Calculations on holes in Zr2HfN4 (#63) with r²SCAN+SOC (remark: The undoped crystal's own electrons and holes change the coefficient by 10 μV/K or more up to 10¹⁸ per cm³ at 300 K, up to 10¹⁹ at 600 K and up to 10²⁰ at 900 K, and the second set's often at heavier doping and lower temperature too. Those values, of which some even have their sign reversed, hang on the gap, and on giving electrons and holes the same relaxation time. r2SCAN usually makes a gap too narrow. HSE06 gives these bands a gap of 0.71 eV) yield a Seebeck coefficient at 300 K (doping 1e+18 per cm³) of 478 μV/K, a Seebeck coefficient at 300 K (doping 1e+19 per cm³) of 327 μV/K, a Seebeck coefficient at 300 K (doping 1e+20 per cm³) of 157 μV/K and a Seebeck coefficient at 300 K (doping 1e+21 per cm³) of 44 μV/K.